Computed values

A two-dimensional (2D) nanosheet of cadmium dichloride [R-3m] (2-layer slab) was studied in HSE06@PBE, where its E_vac − E_VBM equals 8.95 eV. Within HSE06@PBE, a two-dimensional (2D) nanosheet of BiSbSeTe2 [R3m] (thickness 1 layer) (remark: doubtful) is found to have an E_vac − E_VBM of 5.32 eV.